crystal; case; functional; remark; result
nitrogen atom in an interstitial hole at the Σ5 (210)[001] symmetric tilt coincidence-site-lattice boundary in CsCl-structure NiAl; area per solute atom of 0.73 nm²; DFT-PBEsol; not checked against measurements; solute-induced change in the work of separation per solute atom in the Rice-Wang model, lowest-energy site on either fracture surface (negative = embrittling) -0.64 eV
C at the metal/ceramic-type coincidence boundary joining Cu(111) to the Si-terminated (111) face of 3C-SiC; solute coverage 1 atom per 0.72 nm², 13:9 coincidence cell, 13.9° rotation, SiC strained -1.4% and -1.4%; DFT-PBEsol; "the same calculation in r2SCAN missed its lab check; an idealized interface, with no sites tried inside the SiC; the conductor would break within itself first"; Rice-Wang change in cleavage work per impurity atom (negative when embrittling), impurity left on the Cu side of the cleaved interface -0.03 eV
S substituting for Al at the Σ3 (111)[1-10] symmetric tilt grain boundary in CsCl-type RhAl; one solute atom per 0.61 nm²; RPBE; "not checked against measurements; the fracture surfaces are metastable"; solute-induced change in the work of separation per solute atom in the Rice-Wang model, lowest-energy site on either fracture surface (negative = embrittling) -2.13 eV
W solute at the Σ7(21-30)[0001] STGB in hcp Ru; area per solute atom of 0.61 nm²; DFT-PBEsol; "only its sign in r2SCAN was checked against measurements; the host has moments that may be an artifact"; solute-induced change in the work of separation per solute atom in the Rice-Wang model, lowest-energy site on either fracture surface (negative = embrittling) -0.09 eV
S in place of Si at the MoSi2(110) (tetragonal) / TiN(111) (N-terminated) coincidence interface; solute coverage 1 atom per 0.71 nm², 4:9 coincidence cell, 0.1° rotation, TiN strained 0.9% and 0.6%; DFT-PBEsol; "the same calculation in r2SCAN missed its lab check; an idealized interface, with no sites tried inside the TiN; the fracture surfaces are metastable"; Rice-Wang change in cleavage work per impurity atom (negative when embrittling), impurity left on the MoSi2 side of the cleaved interface -2.16 eV
Zn at the Σ11 (332)[1-10] symmetric tilt grain boundary in bcc Mo; area per solute atom of 0.93 nm²; DFT-r2SCAN; only its sign was checked against measurements; "solute-induced change in the work of separation per solute atom in the Rice-Wang model, lowest-energy site on either fracture surface (negative = embrittling) -0.77 eV; change in work of separation per unit area (solute at its most stable site on either fracture surface) -0.13 J m⁻²"
Pb segregated at the Σ5 (210)[001] symmetric tilt grain boundary in fcc Al; area per solute atom of 0.89 nm²; RPBE; only its sign in r2SCAN was checked against measurements; solute-induced change in the work of separation per solute atom in the Rice-Wang model, lowest-energy site on either fracture surface (negative = embrittling) -1.08 eV
Sn at the coincidence interface of Mo(001) with TiN(001); one solute atom per 0.79 nm², matched at 8:9 surface cells, rotated by 45°, TiN strained by -0.7% and -0.7%; RPBE; "the same calculation in r2SCAN missed its lab check; an idealized interface, with no sites tried inside the TiN"; Rice-Wang change in cleavage work per impurity atom (negative when embrittling), impurity left on the TiN side of the cleaved interface 1.12 eV
S substituting for Sc at the coincidence interface of Al3Sc(111) with O-terminated α-quartz SiO2(0001); one solute atom per 0.87 nm², matched at 3:4 surface cells, rotated by 30°, SiO2 strained by 1.7% and 1.7%; RPBE; "the same calculation in r2SCAN missed its lab check; an idealized interface, with no sites tried inside the SiO2; the partner has distorted; a lower structure may exist; the conductor would break within itself first; the fracture surfaces are metastable; the bare oxygen-rich face may have a lower form"; Rice-Wang change in cleavage work per impurity atom (negative when embrittling), impurity left on the Al3Sc side of the cleaved interface -0.23 eV
Au at the Cu/TiN coincidence phase boundary with (111) planes facing each other and N-terminated TiN; solute coverage 1 atom per 0.66 nm², 4:3 coincidence cell, 30° rotation, TiN strained -2.4% and -2.4%; DFT-r2SCAN; "this method missed its lab check; an idealized interface, with no sites tried inside the TiN"; "Rice-Wang change in cleavage work per impurity atom (negative when embrittling), impurity left on the TiN side of the cleaved interface 1.52 eV; change in ideal work of separation per unit area on solute segregation, solute remaining on the TiN surface 0.37 J m⁻²"
Cl located at the Σ5 (001) twist grain boundary of fcc Cu; area per solute atom of 0.64 nm²; DFT-PBEsol; only its sign in r2SCAN was checked against measurements; solute-induced change in the work of separation per solute atom in the Rice-Wang model, lowest-energy site on either fracture surface (negative = embrittling) -2.96 eV
Mn on the Cu sublattice at the metastable structure of the Σ5 (310)[001] symmetric tilt boundary in θ-CuAl2; area per solute atom of 0.91 nm²; DFT-r2SCAN; not checked against measurements; "solute-induced change in the work of separation per solute atom in the Rice-Wang model, lowest-energy site on either fracture surface (negative = embrittling) 0.08 eV; change in work of separation per unit area (solute at its most stable site on either fracture surface) 0.01 J m⁻²; E_seg^FS (substitutional in bulk CuAl2 → lowest-energy site on either fracture surface, negative = bound) -0.09 eV"